GaScO3(11-20) (R-3) (7.8 Å thick) was studied in LDA, where its calculated minimum direct energy gap equals 2.917 eV.
Within PBEsol, ordered Mg0.5Cd0.5S(11-20) (P3m1) (4.1 Å thick) is found to have a calculated minimum direct energy gap of 3.099 eV.
As measured, ZnSe (F-43m) has a band gap of 2.7 eV (bulk). Within HSE06, ZnSe is found to have a calculated minimum direct energy gap of 2.289 eV.
Within HSE06, scheelite-type TcRbO4 is found to have a calculated minimum direct energy gap of 4.910 eV.
Measurements on bulk Ga2O3 (β, C2/m) find a smallest direct gap of 4.9 eV (ARPES). Within vdW-DF2, β-Ga2O3(1 0 0) (C2/m) (11.9 Å thick) is found to have a calculated minimum direct energy gap of 2.147 eV.
ordered Ga0.8Al0.2P (Imm2) was studied in HSE06@PBE, where its calculated minimum direct energy gap equals 2.426 eV.
A sheet of H5As3O10 (P-1) (2 layers) was studied in r²SCAN+D4, where its calculated minimum direct energy gap equals 3.812 eV.
ordered Hf0.5Ti0.5O2 (I-4m2) was studied in r²SCAN+rVV10, where its calculated minimum direct energy gap equals 2.918 eV.